LiCu2AsSe4 (space group I-4)
functional: HSE06 hybrid DFT
calculated minimum vertical gap between the valence and conduction bands: 0.78 eV

trirutile MgBi2O6
functional: r2SCANh
calculated minimum vertical gap between the valence and conduction bands: 0.97 eV
calculated density: 7.93 g/cc
energy relative to competing phases: 20 meV atom⁻¹
observed: optical gap = 1.61 eV (diffuse reflectance)

Bi2TbO4Br (space group P4/mmm)
functional: HSE06 hybrid DFT
remark: 4f levels left out
calculated minimum vertical gap between the valence and conduction bands: 2.80 eV

PtK2As2 (space group Pnma)
functional: HSE06 hybrid DFT
calculated minimum vertical gap between the valence and conduction bands: 2.15 eV

GaAgTl2F6 (space group R-3)
functional: HSE06 hybrid DFT
calculated minimum vertical gap between the valence and conduction bands: 4.76 eV

Lu2Po2Te (space group R-3m)
functional: HSE06+D3
calculated minimum vertical gap between the valence and conduction bands: 1.73 eV
calculated density: 9.21 g/cc

Mn5Bi2O12 (space group R-3)
functional: r2SCAN meta-GGA
calculated minimum vertical gap between the valence and conduction bands: 0.94 eV

Ba2MoO5 (space group Pnma)
functional: r2SCAN+rVV10
calculated minimum vertical gap between the valence and conduction bands: 2.56 eV

Ca2CrOsO6 (space group P21/c)
functional: r2SCAN+U
calculated minimum vertical gap between the valence and conduction bands: 1.53 eV

RaF2 (space group P4/nmm)
functional: HSE06 hybrid DFT
calculated minimum vertical gap between the valence and conduction bands: 7.90 eV

CdNaCl3 (space group R-3m)
functional: HSE06 hybrid DFT
calculated minimum vertical gap between the valence and conduction bands: 4.64 eV

LiI (space group Fddd)
functional: DFT (PBE)
calculated minimum vertical gap between the valence and conduction bands: 4.47 eV
observed: LiI (rock salt, Fm-3m): band gap = 6.1 eV (mostly low-temperature values)

TlRb3F6 (space group P2_1/c)
functional: HSE06 hybrid DFT
calculated minimum vertical gap between the valence and conduction bands: 5.91 eV

Li2CrCl4 (space group Fdd2)
functional: r2SCAN+U
calculated minimum vertical gap between the valence and conduction bands: 1.94 eV

CrCsF3 (space group C2/c)
functional: r2SCAN+U
calculated minimum vertical gap between the valence and conduction bands: 2.88 eV

NaFeO2 (space group Pna21)
functional: r2SCANh
calculated minimum vertical gap between the valence and conduction bands: 4.10 eV
calculated density: 3.43 g/cc
observed: density = 3.36 g/cm³ (β, orthorhombic, calculated from X-ray cell)